Calculated properties

formula	space group	case	method	remark	net magnetic moment [μB per atom]
Cu2In2HfSnO8	Imm2	-	rSCAN	-	0.0
Co	-	film, in (0001) orientation,, ~14 Å thick, outermost Co replaced by Ni	DFT (r2SCAN)	-	1.5
Co1 Ni1 Ru2(110) surface	Pmmm	8.4 Å thin film	r2SCAN+rVV10	doubtful	0.5
Cu3Au-type PtNi3(111) surface	-	6.3 Å thin film	PW91	doubtful	0.7
O4 Ti1 V1(100) surface	I-4m2	3.8 Å thin film	DFT-PBEsol	-	0.1
Co3 Ge2(11-20) surface	P-6m2	7.7 Å thin film	DFT-PBE	-	0.5
WV2MoO10	P-4	sheet, 2 layers	DFT-PBE	-	0.1
Hf1 Si2 Ti1	-	film, in (010) orientation,, ~10 Å thick, indexed on the ordered crystal's axes, outermost Hf replaced by Nb	DFT-PBE	-	0.1
Co1 Fe1 Li2 O4	C2/m	-	DFT-PBEsol	-	0.1
Al1 Co2 Cu1(001) surface	C2/c	8.3 Å thin film	optB86b-vdW	-	0.6
NiAs-type CrSb(10-10) surface	-	6.8 Å thin film	DFT-PBEsol	-	1.5
Fe3Co2Pt	P2/m	-	DFT-PBE	-	2.1
Al2 Co1 Cu1 Ru2(100) surface	Cmmm	8.2 Å thin film	DFT (r2SCAN)	-	0.5
O8 Ta1 Ti1 V2	P2/m	-	DFT-PBE	-	0.2
L10 NiFe(110) surface	P4/mmm	5.3 Å thin film	DFT-PBEsol	-	1.7
Al1 Co6 Fe4 Ga1	I4/mmm	-	DFT-PBE	-	1.6
L12 Fe3Ge(111) surface	-	8.3 Å thin film	DFT-PBE	-	1.7
spinel Co2SiO4	-	-	DFT-PBEsol	-	0.9
L12 Fe3Pd(111) surface	Pm-3m	4.3 Å thin film	DFT (r2SCAN)	-	2.4
PtNi2	Immm	-	DFT-PBEsol	-	0.6
Co3 Fe1 Ni3 Pt1	P-4m2	-	WC	-	1.2
Fe1 Mn1 Ni2(110) surface	Pmmm	8.0 Å thin film	DFT (LDA)	not the ground state	1.7
Co1 Cu2 Ni5	Pm	-	DFT-PBEsol	-	0.6
CuSO4	Cmcm	-	DFT-PBE	-	0.2